Calculated properties

formula & system & method & remark & result \\
\hline
a-InGaZnO$_{4}$ (cooling rate 270 K/ps) & Ga atom (with a share of the trapped electrons; neighbours O at 1.86, 1.91 and 2.17 Å; nearest metal Ga at 2.53 Å; 2.53 Å from the defect) at interstitial H (charge -1; as a hydroxyl; nearest metals Zn at 2.4 Å, Zn at 2.5 Å, Ga at 2.5 Å, Zn at 2.9 Å and Zn at 3.1 Å) & r2SCAN meta-GGA & such values missed their lab check; a learned potential made the glass; metals trap two of the electrons, and in HSE06 such forms are almost never as stable as charge +1 & ⁷¹Ga NMR quadrupolar coupling parameter C_Q 36.7 MHz; asymmetry parameter of the nuclear quadrupole interaction 0.80 \\
elementary step AlH$_{2}$(CH$_{3}$)* + * → AlH(CH$_{3}$)* + H* on Al$_{3}$Ti(110) with Al termination & - & harmonic transition-state theory on r²SCAN+rVV10//rev-vdW-DF2 & the same calculation in rev-vdW-DF2 missed its lab check on barriers & log10 k$_{f}$(200 °C) in s⁻¹ 9.5; log10 k$_{f}$(300 °C) in s⁻¹ 10.3; log10 k$_{f}$(400 °C) in s⁻¹ 10.8; log10 k$_{b}$ (s⁻¹ per site, unit coverages) at 300 °C 10.4; log10 of the reaction probability per incident gas molecule at 300 °C 0.0 \\
gas-phase reaction MoOF4 + cyclo[NHSiH2NHSiH2] → Mo(cyclo[NSiH2NHSiH2])(OH)F4 & second reactant: a molecular model of a silazane ring of two Si; surface modeled: silicon nitride & ωB97X-D3(BJ) (ωB97X-V for some structures) & a structure keeps a stray imaginary mode & reaction entropy ΔS$_{r}$ (298 K, 1 bar) -168.6 J/(mol K); zero-point energy correction to the reaction enthalpy 5.3 kJ mol⁻¹ \\
reaction MoO2F2(g) + 6 HCOOH(g) → Mo(s) + 6 CO2(g) + 3 H2(g) + 2 H2O(g) + 2 HF(g) & - & rev-vdW-DF2 & this method missed its lab check, putting depositions too far uphill & electronic contribution to the reaction energy 0.52 eV; free energy of reaction, ΔG$_{r}$, at 200 °C and a partial pressure of 1 bar for each gas -3.42 eV; free energy of reaction, ΔG$_{r}$, at 300 °C and a partial pressure of 1 bar for each gas -4.11 eV; free energy of reaction, ΔG$_{r}$, at 400 °C and a partial pressure of 1 bar for each gas -4.81 eV \\
dissociation of adsorbed SiF$_{3}$N(CH$_{3}$)$_{2}$ into adsorbed N(CH$_{3}$)$_{2}$ and SiF$_{3}$ on Si-terminated C49 TiSi$_{2}$(021) (lattice parameters a < c < b) & - & r²SCAN+rVV10//rev-vdW-DF2 & the same calculation in rev-vdW-DF2 missed its lab check; DFT didn't follow the whole path & activation energy from the adsorbed reactant 0.62 eV; apparent activation energy relative to the gas-phase reactant 0.06 eV \\
tetragonal (P42/nmc) Hf0.5Zr0.5O2 with Al on 6.25% of the cation sites and compensating vacancies on 1.56% of the O sites & clamped to the polar phase's (001) plane at -1% biaxial strain, in its own lowest orientation, one quasi-random Hf15Zr15Al2O63 cell & r²SCAN+rVV10 & - & average Bader charge of Al 2.59 e; average Bader charge of Hf 2.72 e; average Bader charge of Zr 2.70 e; average Bader charge of O -1.37 e \\
amorphous SiO$_{2}$ with 4.1 OH groups/nm² & Si atom (in C4H10OSi; bonded to O and C, and to 2 O of the surface) of the adsorbed product of the step O-H* + O-Si(nPr)(OMe)2* → (O)2Si(nPr)(OMe)* + MeOH (earlier: Si(nPr)(OMe)3 binds at O-H and loses OMe as MeOH), coverage 0.69 per nm² & HSE06 ΔSCF on r²SCAN+rVV10 geometries & its lab check passed, but had no case like this; one small patch, and a learned potential made the glass; the surface is metastable, as it has a lower form; the product may have lower forms & Si 2p3/2 core ionization energy (relative to the vacuum level of the surface with no adsorbate, calibrated using one experimental peak) 108.19 eV; Si 2p3/2 chemical shift referenced to the substrate's own Si 2p3/2 line -0.72 eV \\
NH$_{2}$/NH-terminated amorphous Si$_{3}$N$_{4}$ (4.3 NH$_{2}$/nm², 4.3 NH/nm²) & reaction [C5H7O2]* + Ru(cymene)(chd) → [C5H7O2]Ru(cymene)* + chd (Ru(cymene)(chd) = (1,3-cyclohexadiene)(p-cymene)ruthenium) at a full inhibitor layer of acetylacetone (enol) (bound by Hacac + NH2* → C5H7O2* + NH3; 3.4 per nm²), 1.16 nm² cell, gas at 10 Pa & transition-state theory on optB88-vdW//r²SCAN+rVV10 & not checked against measurements; its edge-sharing tetrahedra may be unusually reactive; no saddle was found; one patch of a glass that a learned potential made; the products lie above the transition state; the slab has a lower form; with estimated vibrations & log10 of the reactive uptake coefficient at 250 °C -21.9 \\